First-principles data

r2SCAN predicts that an O vacancy with added N near the interface of monoclinic HfO2(001) on amorphous SiO2 (1.5 Å inside the m-HfO2 layer, measured from interface 1) (remark: one site in one model; a metastable level in HSE06; includes a wider rearrangement of the stack; the same calculation in HSE06 missed its lab check) has an E_t − E_V (+2/+1, m-HfO2) of 1.60 eV and an E_t − E_V (+1/0, m-HfO2) of 0.77 eV.